Computed values

[HSE06 hybrid DFT] intermetallic Y3Ir2AgIn3 (P-62m, no. 189), at a pressure of 4 GPa: density of states within about 0.2 eV of the Fermi level = 0.470 states/eV per atom